{"compound": "clean Co(0001) single-crystal surface", "system": "ordered monolayer of the carboxylic acid C13H23F3O2 (R-COOH → RCOO* + ½ H2, R = 12,12,12-trifluorododecyl)", "method": "BEEF-vdW on rev-vdW-DF2 geometries", "remark": "not checked against measurements; a small difference, which magnifies errors", "ΔE per added molecule (3.17 → 3.81 molecules/nm², ΔE < 0 favorable) [eV]": -1.6, "ΔE per added molecule (3.81 → 4.76 molecules/nm², ΔE < 0 favorable) [eV]": -1.2}
{"compound": "bare hexagonal La2O3(0001)", "system": "ordered monolayer of the carboxylic acid C5H10O2 (R-COOH → RCOO* + H*, R = butyl, H* on a surface anion)", "method": "r²SCAN+rVV10 on rev-vdW-DF2 geometries", "remark": "not checked against measurements; a small difference, which magnifies errors; at one density or more, includes a rearrangement of the surface", "ΔE per added molecule (2.99 → 3.74 molecules/nm², ΔE < 0 favorable) [eV]": -2.9, "ΔE per added molecule (3.74 → 4.99 molecules/nm², ΔE < 0 favorable) [eV]": -2.0}
{"compound": "clean Pt(111) single-crystal surface", "system": "ordered monolayer of the carboxylic acid C19H38O2 (R-COOH → RCOO* + ½ H2, R = octadecyl)", "method": "optB88-vdW on rev-vdW-DF2 geometries", "remark": "not checked against measurements; a small difference, which magnifies errors", "ΔE per added molecule (3.75 → 4.28 molecules/nm², ΔE < 0 favorable) [eV]": -3.0, "ΔE per added molecule (4.28 → 5.00 molecules/nm², ΔE < 0 favorable) [eV]": -1.9}
{"compound": "bare (110)-oriented NiAl surface", "system": "ordered monolayer of the phosphonic acid C10H6F17O3P (R-PO(OH)2 → RPO3* + H2, R = 1H,1H,2H,2H-perfluorodecyl)", "method": "r²SCAN+rVV10 on rev-vdW-DF2 geometries", "remark": "not checked against measurements; a small difference, which magnifies errors", "ΔE per added molecule (2.47 → 2.89 molecules/nm², ΔE < 0 favorable) [eV]": -3.2, "ΔE per added molecule (2.89 → 3.46 molecules/nm², ΔE < 0 favorable) [eV]": -3.1}
{"compound": "clean Ag(111) single-crystal surface", "system": "ordered monolayer of the alkyne C6H10 (R-C≡CH → RCC* + ½ H2, R = butyl)", "method": "rev-vdW-DF2", "remark": "not checked against measurements; a small difference, which magnifies errors", "ΔE per added molecule (3.97 → 4.63 molecules/nm², ΔE < 0 favorable) [eV]": -0.2, "ΔE per added molecule (4.63 → 5.56 molecules/nm², ΔE < 0 favorable) [eV]": -0.3}
{"compound": "bare tetragonal SrTiO3(001), SrO-ended", "system": "ordered monolayer of the amine C6H7N (R-NH2 → RNH2*, R = phenyl)", "method": "r²SCAN+rVV10 on rev-vdW-DF2 geometries", "remark": "not checked against measurements; a small difference, which magnifies errors; at one density or more, protons moved, so the layer isn't quite the equation's product", "ΔE per added molecule (2.20 → 3.30 molecules/nm², ΔE < 0 favorable) [eV]": -0.9, "ΔE per added molecule (3.30 → 4.95 molecules/nm², ΔE < 0 favorable) [eV]": -1.0}
{"compound": "clean rutile SnO2 (110) surface", "system": "ordered monolayer of the phosphonic acid C8H19O3P (R-PO(OH)2 → RPO3H* + H*, R = octyl, H* on a surface anion)", "method": "optB88-vdW on rev-vdW-DF2 geometries", "remark": "not checked against measurements; sensitive to the slab's thickness; a small difference, which magnifies errors; at one density or more, not every molecule is bonded to the surface; at one density or more, a proton has passed between the heads, so the equation gives their average form", "ΔE per added molecule (3.11 → 4.66 molecules/nm², ΔE < 0 favorable) [eV]": -2.1}
{"compound": "clean Al(111) single-crystal surface", "system": "ordered monolayer of the carboxylic acid C12H24O2 (R-COOH → RCOO* + ½ H2, R = undecyl)", "method": "r²SCAN+rVV10 on rev-vdW-DF2 geometries", "remark": "not checked against measurements; a thicker slab binds a little more weakly; a small difference, which magnifies errors", "ΔE per added molecule (3.63 → 4.15 molecules/nm², ΔE < 0 favorable) [eV]": -2.7, "ΔE per added molecule (4.15 → 4.84 molecules/nm², ΔE < 0 favorable) [eV]": -2.8}
{"compound": "bare (10-10)-oriented AlN surface", "system": "ordered monolayer of the phosphonic acid C11H26NO3P (R-PO(OH)2 → RPO3H* + H*, R = 11-aminoundecyl, H* on a surface anion)", "method": "optB88-vdW on rev-vdW-DF2 geometries", "remark": "not checked against measurements; a small difference, which magnifies errors; at one density or more, protons moved, so the layer isn't quite the equation's product; at one density or more, the molecules pull a cation off the surface, and may etch it", "ΔE per added molecule (3.24 → 4.32 molecules/nm², ΔE < 0 favorable) [eV]": -4.7}